{"formula": "tetragonal magnesium orthogermanate", "sg": "I-42d", "xc": "PBE0+D3(BJ)-ATM", "calculated VBM–CBM gap [eV]": 5.87, "observed": "Mg2GeO4 (spinel, Fd-3m): optical gap 5.1 eV (film, spectroscopic ellipsometry)"}
{"formula": "monoclinic ordered MoS1.5Te0.5", "sg": "Cm", "xc": "PET-OMat-S+D3(BJ) (machine-learned potential)", "bulk modulus B0 [GPa]": 57}